CsCuUTeS2 (space group Cmcm); r²SCAN+rVV10; crystal density: 5.66 g/cm³; ΔE vs. competing phases: 33 meV per atom; crystal binding energy relative to isolated atoms: 4.56 eV per atom
Gd2Mo3O12 (space group P2_13); r²SCAN; theoretical band gap: 4.52 eV
K2MoO4 (space group Fd-3m); r²SCAN+rVV10; net magnetic moment μ: 0.00 μB/atom
Ni4Zn3Ge (space group Im-3m); r²SCAN; compression modulus: 174 GPa
SrHg4TeS4 (space group C2); r²SCAN+rVV10; compression modulus: 24 GPa
Ti4Ir2O (space group Fd-3m), (311) surface; r²SCAN; γ_surf: 2.34 J/m²
Ni2Pt2As5 (space group P-6m2), (0001) surface plane, no spin; r²SCAN; γ_surf: 0.49 J/m²
MgInAsTe (space group R3m); r²SCAN+rVV10; net magnetic moment μ: 0.00 μB/atom